First-principles data

PET-OMat-S (machine-learned potential) predicts that V2AuC (vanadium gold carbide) (R-3m) has a bulk elastic modulus of 175 GPa.
DFT-PBEsol predicts that As3BiIn4 (Amm2) has a bulk elastic modulus of 49 GPa.
MACE-MPA-0 (machine-learned potential) gives CNNbTa (P6_3mc) a bulk elastic modulus of 331 GPa.
DFT-PBEsol gives HfIrRhNi intermetallic (Pmmm) a bulk elastic modulus of 248 GPa.